{"formula": "Ti(CH3CH(CH3)O)3(NH3) adsorbed on N/Ti-terminated TiN(100)", "xc": "rev-vdW-DF2", "Ti-N bond length within the adsorbate [Å]": 2.29}